Calculated properties

At the HSE06+D3(BJ) level, CdO in Pnma (on the lattice of HgO) shows a highest zone-centre vibration of the computed cell of 573.5 cm⁻¹.
At the MACE-MPA-0 (machine-learned potential) level, K3NaMoWO8 in P3m1 shows a highest zone-centre vibration of the computed cell of 885.6 cm⁻¹.